DFT results

At the r²SCAN with independent particles and HSE06's gap, where absorption reaches 1 per μm level, Ge3 Li2 N4 O1 (space group Cm) (gap: HSE06, wavelength: 589, thickness: 500) (remark: by direct transitions alone, 0.28 eV above the indirect gap) shows a photon energy at α = 1 × 10⁴ cm⁻¹ of 3.37 eV. According to r²SCAN with independent particles and HSE06's gap, where absorption reaches 1 per μm, Li1 Mo1 O6 Sb1 (space group Pbcn) (remark: by direct transitions alone, 0.23 eV above the indirect gap) has a photon energy at α = 1 × 10⁴ cm⁻¹ of 3.18 eV. According to r²SCAN+rVV10 with independent particles and HSE06's gap, where absorption reaches 1 per μm, Ag1 Al1 P4 Sn2 (space group I-4) has a photon energy at α = 1 × 10⁴ cm⁻¹ of 1.35 eV. According to r²SCAN with independent particles and HSE06's gap, where absorption reaches 1 per μm, O8 P2 Sr1 Ti1 (space group C2/c) has a photon energy at α = 1 × 10⁴ cm⁻¹ of 4.59 eV. According to an independent-particle absorption spectrum (r²SCAN, shifted to HSE06's gap), F1 Hg1 (space group I4/mmm) (remark: by direct transitions alone, 1.18 eV above the indirect gap) has a photon energy at α = 1 × 10⁴ cm⁻¹ of 3.57 eV. According to r²SCAN with independent particles and r²SCAN's gap, where absorption reaches 1 per μm, ZrCuSiAs-type LaZnAsO (space group P4/nmm) has a photon energy at α = 1 × 10⁴ cm⁻¹ of 2.11 eV. At the an independent-particle absorption spectrum (r²SCAN+D4, shifted to HSE06's gap) level, Cl2 O5 W2 (space group C2/m) (remark: by direct transitions alone, 0.07 eV above the indirect gap) shows a photon energy at α = 1 × 10⁴ cm⁻¹ of 2.63 eV. According to r²SCAN with independent particles and HSE06's gap, where absorption reaches 1 per μm, As1 Rh1 Sb1 (space group P2_1/c) (gap: HSE06, wavelength: 589, thickness: 500) (remark: by direct transitions alone, 0.19 eV above the indirect gap) has a photon energy at α = 1 × 10⁴ cm⁻¹ of 0.78 eV. At the r²SCAN with independent particles and HSE06's gap, where absorption reaches 1 per μm level, Be2TaN3 (space group P-3m1) (remark: by direct transitions alone, 0.91 eV above the indirect gap) shows a photon energy at α = 1 × 10⁴ cm⁻¹ of 2.45 eV. At the r²SCAN+rVV10 with independent particles and HSE06's gap, where absorption reaches 1 per μm level, Na2 Te2 Zn1 (space group Ibam) (remark: by direct transitions alone, 0.61 eV above the indirect gap) shows a photon energy at α = 1 × 10⁴ cm⁻¹ of 3.03 eV.